According to r2SCAN, orthorhombic samarium tin sulfide (Sm$_{4}$SnS$_{2}$) [Cmcm] (remark: 4f moments left out; the magnetic order is undecided) has a largest atomic magnetic moment of 0.07 μ_B, a spontaneous magnetization of 0.05 T and an abs((N_↑ − N_↓)/(N_↑ + N_↓)) at E$_{F}$ of 30 %.

At the HSE06 level, monoclinic nickel vanadium oxide (Ni$_{2}$V$_{4}$O$_{9}$) [Cc] shows a largest atomic magnetic moment of 1.67 μ_B, a spontaneous magnetization of 0.16 T and an energetic preference for ferromagnetism over the lowest-lying alternative ordering of -20 meV per magnetic atom.

At the r2SCAN level, rhombohedral Ti-V-Mo compound Ti$_{2}$VMo$_{2}$ [R-3m] (remark: the magnetic order is undecided) shows a largest atomic magnetic moment of 0.30 μ_B, a spontaneous magnetization of 0.09 T and an abs((N_↑ − N_↓)/(N_↑ + N_↓)) at E$_{F}$ of 0.00 %.

According to r²SCAN+U, tetragonal calcium iron vanadium oxide (Ca$_{30}$FeVO$_{32}$) [P4/mmm] (remark: the magnetic order is undecided) has a largest atomic magnetic moment of 3.52 μ_B, a spontaneous magnetization of 0.09 T and an energetic preference for ferromagnetism over the lowest-lying alternative ordering of 0.0 meV per magnetic atom.

According to r2SCAN, cubic Sc-Zr-Tc-Ru compound ScZrTcRu [F-43m] (remark: the magnetic order is undecided) has a largest atomic magnetic moment of 0.20 μ_B, a spontaneous magnetization of 0.05 T, an abs((N_↑ − N_↓)/(N_↑ + N_↓)) at E$_{F}$ of 17 % and an energetic preference for ferromagnetism over the lowest-lying alternative ordering of 2 meV per magnetic atom.

According to r²SCAN+U, monoclinic titanium vanadium oxide (TiV$_{3}$O$_{9}$) [C2/m] (remark: the magnetic order is undecided) has a largest atomic magnetic moment of 0.70 μ_B, a spontaneous magnetization of 0.08 T and an energetic preference for ferromagnetism over the lowest-lying alternative ordering of 0.0 meV per magnetic atom.

At the r²SCAN+U level, BaCu(AsO4)F [P212121] (remark: the magnetic order is undecided) shows a largest atomic magnetic moment of 0.75 μ_B, a spontaneous magnetization of 0.11 T and an energetic preference for ferromagnetism over the lowest-lying alternative ordering of 0.0 meV per magnetic atom.

At the r2SCAN level, Cu3FeS4 [I-42m] shows a largest atomic magnetic moment of 3.27 μ_B, a spontaneous magnetization of 0.25 T, an abs((N_↑ − N_↓)/(N_↑ + N_↓)) at E$_{F}$ of 79 % and an energetic preference for ferromagnetism over the lowest-lying alternative ordering of 112 meV per magnetic atom.

At the r2SCAN level, CaV4Se8 [F-43m] shows a largest atomic magnetic moment of 1.64 μ_B, a spontaneous magnetization of 0.23 T and an energetic preference for ferromagnetism over the lowest-lying alternative ordering of 26 meV per magnetic atom.

When Fe3Co7 (Im-3m) is measured, the saturation magnetisation is 1.933 T (298 K). According to r²SCAN+rVV10, monoclinic Fe-Co compound Fe$_{3}$Co$_{7}$ [C2/m] has a largest atomic magnetic moment of 3.00 μ_B, a spontaneous magnetization of 2.30 T, an abs((N_↑ − N_↓)/(N_↑ + N_↓)) at E$_{F}$ of 62 % and an energetic preference for ferromagnetism over the lowest-lying alternative ordering of 162 meV per magnetic atom.

According to HSEsol, ZrV2O6 [Cm] (remark: the magnetic order is undecided) has a largest atomic magnetic moment of 0.75 μ_B, a spontaneous magnetization of 0.24 T and an energetic preference for ferromagnetism over the lowest-lying alternative ordering of 1 meV per magnetic atom.

According to r2SCAN, G-phase Hf$_{6}$Co$_{16}$Si$_{7}$ has a largest atomic magnetic moment of 1.13 μ_B, a spontaneous magnetization of 0.00 T, an abs((N_↑ − N_↓)/(N_↑ + N_↓)) at E$_{F}$ of 0.00 % and an energetic preference for ferromagnetism over the lowest-lying alternative ordering of -25 meV per magnetic atom.

According to r2SCAN, cubic chromium iridium nitride (Cr$_{3}$IrN) [Pm-3m] has a largest atomic magnetic moment of 2.14 μ_B, a spontaneous magnetization of 0.34 T, an abs((N_↑ − N_↓)/(N_↑ + N_↓)) at E$_{F}$ of 8 % and an energetic preference for ferromagnetism over the lowest-lying alternative ordering of -286 meV per magnetic atom.

As measured, Co2FeGa (Fm-3m) has a saturation moment per atom of 1.29 μB (at 4.2 or 5 K). At the r2SCAN level, Heusler Co$_{2}$FeGa shows a largest atomic magnetic moment of 2.95 μ_B, a spontaneous magnetization of 1.32 T, an abs((N_↑ − N_↓)/(N_↑ + N_↓)) at E$_{F}$ of 6 % and an energetic preference for ferromagnetism over the lowest-lying alternative ordering of 149 meV per magnetic atom.

According to r2SCAN, Y2W2O7 [R3m] has a largest atomic magnetic moment of 1.02 μ_B, a spontaneous magnetization of 0.00 T, an abs((N_↑ − N_↓)/(N_↑ + N_↓)) at E$_{F}$ of 0.00 % and an energetic preference for ferromagnetism over the lowest-lying alternative ordering of -12 meV per magnetic atom.

At the r2SCAN level, NaSr3IrO6 [R-3c] (remark: the magnetic order is undecided) shows a largest atomic magnetic moment of 0.84 μ_B, a spontaneous magnetization of 0.15 T, an abs((N_↑ − N_↓)/(N_↑ + N_↓)) at E$_{F}$ of 100 % and an energetic preference for ferromagnetism over the lowest-lying alternative ordering of -3 meV per magnetic atom.

At the r2SCAN level, rhombohedral copper manganese titanium sulfide (Cu$_{2}$Mn$_{3}$TiS$_{8}$) [R-3m] shows a largest atomic magnetic moment of 3.60 μ_B, a spontaneous magnetization of 0.52 T, an abs((N_↑ − N_↓)/(N_↑ + N_↓)) at E$_{F}$ of 99 % and an energetic preference for ferromagnetism over the lowest-lying alternative ordering of 26 meV per magnetic atom.

According to r2SCAN, NaGd2Se3 [C2/m] has a largest atomic magnetic moment of 7.09 μ_B, a spontaneous magnetization of 0.00 T, an abs((N_↑ − N_↓)/(N_↑ + N_↓)) at E$_{F}$ of 0.00 % and an energetic preference for ferromagnetism over the lowest-lying alternative ordering of -15 meV per magnetic atom.

According to r2SCAN, cubic yttrium aluminum oxide (Y$_{6}$Al$_{2}$O) [Fm-3m] has a largest atomic magnetic moment of 0.07 μ_B, a spontaneous magnetization of 0.00 T and an abs((N_↑ − N_↓)/(N_↑ + N_↓)) at E$_{F}$ of 0.00 %.

At the r2SCAN level, tetragonal tantalum iron germanide (Ta$_{4}$FeGe) [P4/nbm] shows a largest atomic magnetic moment of 1.73 μ_B, a spontaneous magnetization of 0.00 T, an abs((N_↑ − N_↓)/(N_↑ + N_↓)) at E$_{F}$ of 0.00 % and an energetic preference for ferromagnetism over the lowest-lying alternative ordering of -11 meV per magnetic atom.

At the r²SCAN+U level, monoclinic chromium tantalate [P2/c] shows a largest atomic magnetic moment of 2.44 μ_B, a spontaneous magnetization of 0.00 T and an energetic preference for ferromagnetism over the lowest-lying alternative ordering of -2 meV per magnetic atom.

According to r2SCAN, ScCrTeO6 [P-31c] has a largest atomic magnetic moment of 2.38 μ_B, a spontaneous magnetization of 0.00 T and an energetic preference for ferromagnetism over the lowest-lying alternative ordering of -9 meV per magnetic atom.

At the r²SCAN+U level, cubic yttrium copper chromium oxide (YCu$_{3}$Cr$_{4}$O$_{12}$) [Im-3] shows a largest atomic magnetic moment of 2.21 μ_B, a spontaneous magnetization of 0.00 T and an energetic preference for ferromagnetism over the lowest-lying alternative ordering of -120 meV per magnetic atom.

According to r²SCAN+U, Li5Fe5Cr2O12 [C2] has a largest atomic magnetic moment of 3.96 μ_B, a spontaneous magnetization of 0.00 T and an energetic preference for ferromagnetism over the lowest-lying alternative ordering of -53 meV per magnetic atom.